Computed values

formula, symmetry, method, remark, cell volume per atom [Å³/atom]
AlBSb2, P-4m2, PET-OMat-S (machine-learned potential), -, 24
Ga₂SiSe, "I4̄2d, no. 122", TM, doubtful: the cell isn't fully relaxed, 23